When hexagonal In-Bi compound In15Bi (No. 187) is calculated with r2SCAN, the L* is 96, the CIELAB a* is 0.00, the b* value is 0.00 and the chroma in the CIE L*a*b* colour space is 0.00.
When tetragonal La2Pt4Ge3P (No. 115) is calculated with r2SCAN, the L* is 73, the CIELAB a* is 0.00, the b* value is 4 and the chroma in the CIE L*a*b* colour space is 4.
When tetragonal Sc-Co compound Sc2Co (No. 140) is calculated with r2SCAN, the L* is 78, the CIELAB a* is 0.00, the b* value is 3 and the chroma in the CIE L*a*b* colour space is 3.
When monoclinic Ca-Sc-Bi compound CaSc5Bi6 (No. 12) is calculated with r2SCAN+rVV10, the L* is 72, the CIELAB a* is -1, the b* value is -1 and the chroma in the CIE L*a*b* colour space is 1.
When cubic La6Sn2NF (No. 225) is calculated with r2SCAN+rVV10, the L* is 75, the CIELAB a* is 2, the b* value is 5 and the chroma in the CIE L*a*b* colour space is 5.
When Sc5Ni4Pd (P4/mmm) is calculated with r2SCAN, the L* is 65, the CIELAB a* is 8, the b* value is -1 and the chroma in the CIE L*a*b* colour space is 8.
When monoclinic Pd-Pt-Cu compound Pd2Pt8Cu (No. 12) is calculated with r2SCAN, the L* is 89, the CIELAB a* is 0.00, the b* value is 3 and the chroma in the CIE L*a*b* colour space is 3.
When orthorhombic yttrium nickel boride Y2Ni3B6 (No. 65) is calculated with r2SCAN, the L* is 77, the CIELAB a* is 4, the b* value is 4 and the chroma in the CIE L*a*b* colour space is 5.
When orthorhombic Y-Sc-Pd-Pt compound YScPdPt (No. 38) is calculated with r2SCAN, the L* is 75, the CIELAB a* is 1, the b* value is 4 and the chroma in the CIE L*a*b* colour space is 4.
We ran r2SCAN on monoclinic Cu-Ag compound Cu3Ag (No. 11) and found that its L* is 86, its CIELAB a* is 2, its b* value is 10 and its chroma in the CIE L*a*b* colour space is 11.
We ran r2SCAN on tetragonal Li2Sc2IrPdSn2 (No. 115) and found that its L* is 73, its CIELAB a* is -2, its b* value is 0.00 and its chroma in the CIE L*a*b* colour space is 2.
When La2PtAu3 (Pmm2) is calculated with r2SCAN, the L* is 68, the CIELAB a* is 9, the b* value is -5 and the chroma in the CIE L*a*b* colour space is 11.
We ran r2SCAN on orthorhombic Tc-Al compound TcAl6 (No. 63) and found that its L* is 79, its CIELAB a* is 1, its b* value is -1 and its chroma in the CIE L*a*b* colour space is 2.
When hexagonal Hf-Ru-Ga compound Hf2RuGa3 (No. 194) is calculated with r2SCAN, the L* is 76, the CIELAB a* is 4, the b* value is 3 and the chroma in the CIE L*a*b* colour space is 5.
We ran r2SCAN on orthorhombic lanthanum palladium platinum germanide La2PdPtGe4 (No. 38) and found that its L* is 75, its CIELAB a* is -1, its b* value is 3 and its chroma in the CIE L*a*b* colour space is 3.
We ran r2SCAN on rhombohedral Zr-Pd compound Zr3Pd4 (No. 148) and found that its L* is 73, its CIELAB a* is 5, its b* value is 2 and its chroma in the CIE L*a*b* colour space is 5.